CrMoIr2 (P2/m) (on the lattice of CrFeIr2) was studied in r2SCAN, where its reflectance at 589 nm equals 60.43 %, its refractive index at 589 nm equals 5.140, its extinction coefficient at 589 nm equals 3.775, its refractive index at 193 nm equals 1.389 and its extinction coefficient at 193 nm equals 3.095.

Mg2Zr2PdAuIn2 (P-4m2) was studied in r2SCAN, where its reflectance at 589 nm equals 44.74 %, its refractive index at 589 nm equals 2.804, its extinction coefficient at 589 nm equals 2.414, its refractive index at 193 nm equals 1.400 and its extinction coefficient at 193 nm equals 2.589.

Within PBEsol, Zr2Ru6C (Fm-3m) (on the lattice of Ti2Ru6C) is found to have a reflectance at 589 nm of 45.91 %, a refractive index at 589 nm of 3.519, an extinction coefficient at 589 nm of 2.367, a refractive index at 193 nm of 1.453 and an extinction coefficient at 193 nm of 2.519.

Within PBEsol, V5Ru4Pt (P4/mmm) (on the lattice of V5Ru4Co) is found to have a reflectance at 589 nm of 63.92 %, a refractive index at 589 nm of 5.077, an extinction coefficient at 589 nm of 4.400, a refractive index at 193 nm of 0.949 and an extinction coefficient at 193 nm of 2.871.

Within r2SCAN, SnSb2O6 (C2/c) (remark: doubtful: two programs disagree under PBEsol) is found to have a reflectance at 589 nm of 21.32 %, a refractive index at 589 nm of 2.560 and an extinction coefficient at 589 nm of 0.584.

Within PBEsol, Ir8Ni (I4/mmm) (+2% biaxial strain in the (110) plane) is found to have a reflectance at 589 nm of 76.65 %, a refractive index at 589 nm of 2.716 and a refractive index at 193 nm of 0.938.

AgAuSn8 (C222) was studied in r2SCAN, where its reflectance at 589 nm equals 76.88 %, its refractive index at 589 nm equals 2.704, its extinction coefficient at 589 nm equals 5.750, its refractive index at 193 nm equals 0.537 and its extinction coefficient at 193 nm equals 2.017.

Zr4LiC2Bi (P-6m2) was studied in r2SCAN, where its reflectance at 589 nm equals 48.51 %, its refractive index at 589 nm equals 2.269, its extinction coefficient at 589 nm equals 2.635, its refractive index at 193 nm equals 1.644 and its extinction coefficient at 193 nm equals 1.921.

Within r2SCAN-L, ZrTa2Ti3Ge2Si (Amm2) is found to have a reflectance at 589 nm of 60.56 %, a refractive index at 589 nm of 2.833, an extinction coefficient at 589 nm of 3.747, a refractive index at 193 nm of 2.080 and an extinction coefficient at 193 nm of 2.345.

Ca2BiSbO6 (R-3) was studied in HSE06+BSE, where its reflectance at 589 nm equals 15.59 % and its refractive index at 589 nm equals 2.305.

Within r2SCAN, RuAlCo (Pmm2) (remark: not the ground state) is found to have a reflectance at 589 nm of 61.33 %, a refractive index at 589 nm of 3.885, an extinction coefficient at 589 nm of 4.040, a refractive index at 193 nm of 1.578 and an extinction coefficient at 193 nm of 2.040.

Ba2Ag4CuGe3 (P-4m2) (+1.5% biaxial strain in the (001) plane) was studied in mBEEF, where its reflectance at 589 nm equals 55.35 %, its refractive index at 589 nm equals 2.268, its extinction coefficient at 589 nm equals 3.105, its refractive index at 193 nm equals 1.157 and its extinction coefficient at 193 nm equals 1.738.

PbZrO3 (R-3c) (+4.5% shear strain between [1-100] and [0001]) was studied in HSE06+BSE, where its reflectance at 589 nm equals 20.27 % and its refractive index at 589 nm equals 2.638. In experiments on unstrained PbZrO3 (Pbam), the refractive index is 2.18 (at 589 nm, middle principal value).

Within r2SCAN, Ti2NbMn3 (P4/mmm) (-0.75% uniaxial strain along [001]) is found to have a reflectance at 589 nm of 56.96 %, a refractive index at 589 nm of 5.075, an extinction coefficient at 589 nm of 3.203, a refractive index at 193 nm of 0.742 and an extinction coefficient at 193 nm of 2.678.

CoIn4Cu5 (P3m1) was studied in PBEsol, where its reflectance at 589 nm equals 77.03 %, its refractive index at 589 nm equals 1.663, its extinction coefficient at 589 nm equals 4.676, its refractive index at 193 nm equals 0.577 and its extinction coefficient at 193 nm equals 1.844.

AsP3 (R3m) was studied in rev-vdW-DF2, where its reflectance at 589 nm equals 42.72 %, its refractive index at 589 nm equals 4.303, its extinction coefficient at 589 nm equals 1.389, its refractive index at 193 nm equals 1.012 and its extinction coefficient at 193 nm equals 2.677.

Pb3ZnS4 (P-43m) was studied in PBEsol, where its reflectance at 589 nm equals 31.13 %, its refractive index at 589 nm equals 3.250, its extinction coefficient at 589 nm equals 0.903, its refractive index at 193 nm equals 1.328 and its extinction coefficient at 193 nm equals 1.678.

InTeS (P21/c) was studied in r2SCAN, where its reflectance at 589 nm equals 39.39 %, its refractive index at 589 nm equals 3.490, its extinction coefficient at 589 nm equals 1.695, its refractive index at 193 nm equals 1.880 and its extinction coefficient at 193 nm equals 1.942.

MoCl3 (Pm-3m) (at 1.5 GPa) was studied in MS-PBEl, where its reflectance at 589 nm equals 13.18 %, its refractive index at 589 nm equals 0.510, its extinction coefficient at 589 nm equals 0.265 and its refractive index at 193 nm equals 1.522.

Fe5Al3 (Cmmm) (+1.5% uniaxial strain along [001], other dimensions held) was studied in PBEsol, where its reflectance at 589 nm equals 57.92 %, its refractive index at 589 nm equals 3.260, its extinction coefficient at 589 nm equals 3.583, its refractive index at 193 nm equals 1.844 and its extinction coefficient at 193 nm equals 1.971.

Within r2SCAN, YLuTi2O6 (P-3m1) (on the lattice of YLuAl2O6) is found to have a reflectance at 589 nm of 29.35 %, a refractive index at 589 nm of 1.159, an extinction coefficient at 589 nm of 1.378, a refractive index at 193 nm of 2.262 and an extinction coefficient at 193 nm of 0.779.

Within PBEsol, YAu2InAl (P4/nmm) is found to have a reflectance at 589 nm of 52.52 %, a refractive index at 589 nm of 2.571, an extinction coefficient at 589 nm of 2.985, a refractive index at 193 nm of 1.003 and an extinction coefficient at 193 nm of 1.834.

HfTaGe (P4/nmm) was studied in OFR2, where its reflectance at 589 nm equals 51.03 %, its refractive index at 589 nm equals 3.302, its extinction coefficient at 589 nm equals 2.909, its refractive index at 193 nm equals 1.979 and its extinction coefficient at 193 nm equals 2.276.

TiSe5 (Cmcm) (+1.2% biaxial strain in the (010) plane) was studied in mBEEF, where its reflectance at 589 nm equals 46.28 %, its refractive index at 589 nm equals 2.404, its extinction coefficient at 589 nm equals 2.512, its refractive index at 193 nm equals 1.014 and its extinction coefficient at 193 nm equals 1.430.

HI (Fm-3m) (at 1.5 GPa) was studied in r2SCAN+rVV10, where its reflectance at 589 nm equals 66.94 %, its refractive index at 589 nm equals 4.532, its extinction coefficient at 589 nm equals 4.923, its refractive index at 193 nm equals 2.067 and its extinction coefficient at 193 nm equals 0.072.

VPt (Pm-3m) was studied in r2SCAN (remark: doubtful: two programs disagree under PBEsol), where its reflectance at 589 nm equals 66.03 %, its refractive index at 589 nm equals 1.585, its extinction coefficient at 589 nm equals 3.461, its refractive index at 193 nm equals 1.436 and its extinction coefficient at 193 nm equals 2.268.

Ta3Mo5 (R32) was studied in r2SCAN, where its reflectance at 589 nm equals 64.43 %, its refractive index at 193 nm equals 1.552 and its extinction coefficient at 193 nm equals 3.052.

Within PBEsol, H6MnO3F3 (R3m) is found to have a reflectance at 589 nm of 4.045 %, a refractive index at 589 nm of 1.502, an extinction coefficient at 589 nm of 0.029, a refractive index at 193 nm of 1.467 and an extinction coefficient at 193 nm of 0.258.

Within PBEsol, W2Mn3Co (R-3m) is found to have a reflectance at 589 nm of 64.56 %, a refractive index at 589 nm of 3.173, an extinction coefficient at 589 nm of 4.289, a refractive index at 193 nm of 1.039 and an extinction coefficient at 193 nm of 2.701.

Within r2SCAN, ε-FeSi (P213) (-4.5% biaxial strain in the (110) plane) (remark: doubtful: two programs disagree under PBEsol) is found to have a reflectance at 589 nm of 47.98 %, a refractive index at 589 nm of 4.316, an extinction coefficient at 589 nm of 2.219 and a refractive index at 193 nm of 2.946.

Within PBEsol, HgSiSe (P21/m) is found to have a reflectance at 589 nm of 67.40 %, a refractive index at 193 nm of 1.406 and an extinction coefficient at 193 nm of 1.874.

Within LDA, Sc4FePt (P4/mmm) is found to have a reflectance at 589 nm of 49.36 %, a refractive index at 589 nm of 2.575, an extinction coefficient at 589 nm of 2.750, a refractive index at 193 nm of 1.083 and an extinction coefficient at 193 nm of 2.247.